Simulation summary

- cubic Na2CaZnF6 (Fm-3m): DFT (PBEsol) (remark: doubtful) hole mass (harmonic mean over directions) 1.908 m_e
- RbKAuBi (Ama2): DFT (r2SCAN) hole mass (harmonic mean over directions) 1.127 m_e
- Ag2BiGaO4 (P-3m1): DFT (PBEsol) hole mass (harmonic mean over directions) 1.630 m_e, shear modulus (Hill average) 25.05 GPa, Young's modulus (Hill average) 69.83 GPa, elastic constant C11 122.7 GPa, elastic constant C12 71.90 GPa
- tetragonal Rb2CdF2Cl2 (I4/mmm): r²SCAN+D4 hole mass (harmonic mean over directions) 4.088 m_e
- triclinic ordered Ba2SiSe0.5S3.5 (P1): rev-vdW-DF2 (remark: doubtful) hole mass (harmonic mean over directions) 0.782 m_e
- orthorhombic Ga2AlPSb2 (Imm2): DFT (r2SCAN) hole mass (harmonic mean over directions) 0.137 m_e, shear modulus (Hill average) 38.76 GPa, Young's modulus (Hill average) 96.57 GPa, Poisson's ratio (Hill average) 0.246, Vickers hardness (empirical estimate) 5.852 GPa
- BeCdGe2P4 (I-4): DFT (PBEsol) hole mass (harmonic mean over directions) 0.221 m_e
- rhombohedral ordered Mg0.4Cd0.4Hg0.2Te (R3m): DFT (PBEsol) hole mass (harmonic mean over directions) 0.156 m_e, shear modulus (Hill average) 12.95 GPa, Young's modulus (Hill average) 35.02 GPa, elastic constant C11 61.28 GPa, elastic constant C12 31.24 GPa